Ti<sub>3</sub>Co<sub>2</sub>Pt (space group P4/mmm, tetragonal) | DFT-r2SCAN | DOS(E<sub>F</sub>): 0.89 per eV per atom